Computed values

LDA predicts that the Mo2NiB2(010) surface (space group Immm, #71) (9.0 Å thick) has a surface energy of 3.6 J/m2.

HSE06+D3(BJ) predicts that Si substituting for As in HZn2AsO5 (space group P-1) (1 in 4) has a calculated widest gap near the Fermi level of 3.934 eV, a calculated gap between filled and empty levels of 0.548 eV and a largest spin moment on one atom of 0.344 μB.

PET-OMAD-S (machine-learned potential) predicts that a neutral As-on-Al antisite in rock-salt AlAs (space group Fm-3m) (54-atom cell, Al-rich) has a formation energy of 1.3 eV.

PBEsol predicts that the PtPdSi2(010) surface (space group P21/m, #11) (3.6 Å thick) has a density of states within about 0.2 eV of the Fermi level of 0.628 states/eV per atom.

PBEsol gives AgCrSeTe (space group R3m, #160) a net magnetic moment of 0.8 μB/atom.

PET-OMat-S (machine-learned potential) gives the PbSiGe2(11-20) surface (space group R3m, #160) (8.5 Å thick) a surface energy of 0.5 J/m2.

LAK predicts that the (100) surface of Li2GeO3 (space group Cmc21) (4.8 Å film) has an electron affinity of 1.9 eV.

HSE06 predicts that β-Ge3N4 (space group P63/m, #176) has a calculated smallest direct gap of 3.515 eV.

r²SCAN predicts that a (110) film of TaC (about 8 Å thick, with Nb for the outermost Ta) has a calculated band gap of 0.0 eV.

r²SCAN gives P substituting for C in Zr2CS MAX phase (space group P63/mmc) (1 in 8) a lattice constant a of 3.468 Å, a lattice constant c of 12.22 Å, a mean distance from the doped site to its 6 nearest neighbours of 2.493 Å and a change in volume per atom of 2.516 %.

LDA (VWN) predicts that GaAl (space group Aem2) (remark: doubtful) has a mean Fermi velocity of 6.893 10⁵ m/s.

PBE gives the point defect V_O^0 (next to 2 Ge and 1 Ti) in TiGeO4 (space group P-421m, #113) (24-site supercell, all Δμ = 0 relative to the elemental phases) a formation energy of 3.9 eV.